Within MACE-MPA-0 (machine-learned potential), GaNiIrBa (space group R3m, no. 160) is found to have a shear modulus (Hill average) of 17.14 GPa, a Young's modulus (Hill average) of 47.70 GPa, an elastic constant C11 of 154.6 GPa, an elastic constant C12 of 92.04 GPa, an elastic constant C13 of 23.01 GPa and an elastic constant C33 of 108.8 GPa. Within DFT-HSE06, AlMg₃Pd₄ (space group I4/mmm, no. 139) is found to have a density of states within about 0.2 eV of the Fermi level of 0.318 states/eV per atom.